Computed values

We ran r2SCAN+U on MnSnO4 [I-4m2] and found that its n(O 2p) per atom summed over filled states is 5.0 and its oxygen 2p band centre (filled states only, Fermi level at zero) is -2.78 eV.

We ran r2SCAN on Zn2Au4AgCu [R-3m] and found that its average Cu Bader charge is 0.36 e, its average Ag Bader charge is 0.18 e, its average Au Bader charge is -0.46 e and its average Zn Bader charge is 0.65 e.

When VLi3Cl6 [C2] is calculated with r2SCAN+U, the minimum vanadium–chlorine bond distance d_min is 2.39 Å and the minimum lithium–chlorine bond distance d_min is 2.48 Å.

When Ba2BiMgS5 [Cmc21] is calculated with r2SCAN+rVV10, the shear modulus μ is 19.2 GPa, the elastic modulus is 50.4 GPa, the Poisson's ratio (μ) is 0.31, the ρ is 4.66 g/cc, the K is 43.5 GPa and the A_U is 0.83.